Calculated properties

crystal & case & theory & remark & number of delocalised electrons contributed per dopant \\
\hline
zinc-blende SiC (3C, F-43m) with 3.12% Bi substitution on the Si sublattice (1.5×10²¹ dopants/cm³) & periodically repeated neutral dopants, lattice constants fixed at the undoped r2SCAN values, no SOC & DFT-r2SCAN & not checked against measurements & 1 \\
SnO$_{2}$ (P42/mnm) with a substitutional hydrogen concentration of 1.1×10²¹ cm⁻³ (2.08% of the oxygen positions) & periodically repeated neutral dopants, lattice constants fixed at the undoped r2SCAN values, no SOC & TASK on r2SCAN geometries & not checked against measurements & 1 \\